{"compound": "zinc blende AlSb", "system": "F on the Sb site", "method": "r²SCAN+rVV10", "closest fluorine–aluminum distance, charge state +2 [Å]": 1.92, "displacement of F from the lattice site in charge state +2 [Å]": 1.10, "closest fluorine–aluminum distance, charge state -2 [Å]": 1.80, "displacement of F from the lattice site in charge state -2 [Å]": 1.34}